Within r²SCAN, triclinic Cu3MoO6 in P-1 is found to have a volumetric mass density of 5.43 g cm⁻³, a formation energy ΔEcp relative to the most competing phases of 33 meV atom⁻¹ and a cohesive energy (E_coh) of 4.70 eV atom⁻¹.

Ba3ScRhBi4 in Cm was studied in r²SCAN, where its volumetric mass density equals 7.32 g cm⁻³, its formation energy ΔEcp relative to the most competing phases equals 70 meV atom⁻¹, its cohesive energy (E_coh) equals 3.68 eV atom⁻¹ and its density of states at the Fermi energy equals 0.32 per eV per atom.